{"formula": "FeRh₃Al₂", "sg": "P4/mmm", "case": "ε_[100] = +1.5%, uniaxial", "xc": "r2SCAN meta-GGA", "DOS within ~0.2 eV of EF [states/eV per atom]": 0.378, "DOS spin polarization near EF [%]": -44.83, "highest spin moment of any atom [μ_B]": 3.449, "energy relative to the unstrained structure [meV atom⁻¹]": 2.049, "σ (uniaxial, tension positive) [GPa]": 2.957}
{"formula": "MoNbAl₆", "sg": "C2/m", "xc": "TM", "DOS within ~0.2 eV of EF [states/eV per atom]": 0.223, "DOS spin polarization near EF [%]": 11.45, "highest spin moment of any atom [μ_B]": 0.453}
{"formula": "VMoSSe₃", "sg": "P3m1", "case": "cell parameters taken from NbMoSSe₃", "xc": "rVV10", "DOS within ~0.2 eV of EF [states/eV per atom]": 0.197, "DOS spin polarization near EF [%]": -69.38, "highest spin moment of any atom [μ_B]": 0.956}
{"formula": "Mo₄Cu₃Pt", "sg": "Cmm2", "xc": "DFT-LDA", "DOS within ~0.2 eV of EF [states/eV per atom]": 0.688}